Computed values

We ran r²SCAN molecular dynamics on the recoil ejection of O from the surface of W(110), with half a layer of O in threefold hollows (2×1) (kick 50° from the outward normal at a random open azimuth to the O atom, which has 3 O-W bonds to the surface and is outermost, 1.13 nm² cell at 0 K, one trajectory after a recoil of 9.075 eV) and found that its greatest force pulling the O back is 4.02 eV/Å, its rise of the O at the greatest force is 0.51 Å, its angle of its flight from the normal (as the O comes clear) is 32 degrees, its kinetic energy of its lateral motion (as the O comes clear) is 0.22 eV, its kinetic energy of the slab (as the O comes clear) is 0.48 eV and its largest displacement in the slab (as the O comes clear) is 0.30 Å.

We ran r²SCAN molecular dynamics on the recoil ejection of O from the surface of pristine Cu(111) after an uptake of 9.1 O atoms nm⁻² (kick along the outward normal to the O atom, which has 4 O-Cu bonds to the surface and lies 1.45 Å below the highest atom, 0.66 nm² cell at 0 K, one trajectory after a recoil of 7.426 eV) and found that its greatest force pulling the O back is 2.93 eV/Å, its rise of the O at the greatest force is 1.07 Å, its angle of its flight from the normal (as the O comes clear) is 33 degrees, its kinetic energy of its lateral motion (as the O comes clear) is 0.36 eV, its kinetic energy of the slab (as the O comes clear) is 0.47 eV and its largest displacement in the slab (as the O comes clear) is 0.40 Å.

We ran r²SCAN molecular dynamics on the recoil ejection of O from the surface of restructured clean monoclinic HfO2(001) slab (kick along the outward normal to the O atom, which has 4 O-Hf bonds to the surface and lies 2.13 Å below the highest atom, 1.06 nm² cell at 0 K, one trajectory after a recoil of 13.89 eV) and found that its greatest force pulling the O back is 4.90 eV/Å, its rise of the O at the greatest force is 2.05 Å, its angle of its flight from the normal (as the O comes clear) is 25 degrees, its kinetic energy of its lateral motion (as the O comes clear) is 0.16 eV, its kinetic energy of the slab (as the O comes clear) is 1.63 eV and its largest displacement in the slab (as the O comes clear) is 0.40 Å.